theta-Al2O3, nitrogen incorporated on the oxygen sublattice neighboring nitrogen incorporated on the oxygen sublattice, charge -1, spin 1/2, on the O site with 3 Al at a mean 1.79 Å and the O site with 3 Al at a mean 1.79 Å, about C2h symmetry, nucleus: Al with 1 N at 1.85 Å and 5 O at 1.90 to 2.05 Å, 1.85 Å from the atom with the most spin, mean of 2 alike
functional: DD-PBE0 on HSE06 geometries
remark: this charge is never the stable one
²⁷Al quadrupolar coupling constant: -11.5 MHz
spin-up minus spin-down electron count in the atom's Voronoi cell: 0.001 electrons

gaseous Ti(NMe2)(OH), name: (dimethylamido)(hydroxo)titanium
functional: binary-encounter-Bethe (BEB) theory on G0W0 levels//ωB97X-D3(BJ)
remark: not checked against measurements
Maxwellian EII rate coefficient at kT_e = 2 eV: 1.2e-15 m³/s
Maxwellian EII rate coefficient at kT_e = 3 eV: 5.9e-15 m³/s
Maxwellian EII rate coefficient at kT_e = 5 eV: 2.8e-14 m³/s
Maxwellian EII rate coefficient at kT_e = 10 eV: 1.2e-13 m³/s

polar orthorhombic (Pca21) Hf0.5Zr0.5O2 with Sc on 3.12% of the cation sites and P on 3.12% of the cation sites, zero stress, one Hf15Zr15ScPO64 SQS supercell, coherent switching path through the t-phase
functional: DFT (PBEsol)
remark: the same calculation in r2SCAN+rVV10 missed its lab check; the tetragonal structure is distorted; real films switch at far lower fields
Ec,int from the path's maximum slope, forward direction: 44.9 MV/cm
intrinsic Ec from the steepest slope of the path (backward): 26.5 MV/cm

Al3Sc [Pm-3m, No. 221], L1_2 structure, at a hydrostatic pressure of 8 GPa
functional: DFT (PBEsol)
unit-cell edge length a: 3.973 Å
lab value: Al3Sc (Cu3Au type, Pm-3m) at ambient pressure: a = 4.1 Å

Cu diffusion in bulk Ru
functional: r²SCAN+rVV10
remark: the same calculation in r2SCAN missed its lab check
Ea (diffusion, incl. any defect formation): 4.96 eV

reaction RhCp(CO)2* → Rh(cyclo[CCHCHCHCH])(CO)2* + H* on Rh(111) precovered with 5.7 CO per nm², simulation cell of 1.57 nm² in the surface plane
functional: harmonic transition-state theory on rev-vdW-DF2
remark: this method missed its lab check on clean surfaces' barriers; a ligand is bound by another atom than usual; an adsorbate's ring lies on the surface, and has nearly left its metal; the barrier may be too high, as the path starts above the reactants' lowest state
log10 of the reverse rate constant in s⁻¹ at 300 °C, per site at unit coverages: 2.9

gaseous WCl5(SMe2), name: pentachloro(dimethyl sulfide)tungsten
functional: binary-encounter-Bethe (BEB) theory on G0W0 levels//ωB97X-D3(BJ)
remark: not checked against measurements
total ionisation cross section σ_ion for 10 eV electrons: 0.149 Å²
total ionisation cross section σ_ion for 12 eV electrons: 1.27 Å²
total ionisation cross section σ_ion for 15 eV electrons: 5.47 Å²
total ionisation cross section σ_ion for 20 eV electrons: 13.5 Å²
total ionisation cross section σ_ion for 30 eV electrons: 24.1 Å²
total ionisation cross section σ_ion for 50 eV electrons: 31.9 Å²

one germanium atom adsorbed on a 1T-phase ZrS2 monolayer
functional: HSE06+D3(BJ)//r²SCAN+rVV10
remark: not checked against measurements; the program warned about an electronic state; may depend on the cell and k-mesh
adatom binding energy relative to the free atom (negative = bound): -2.370 eV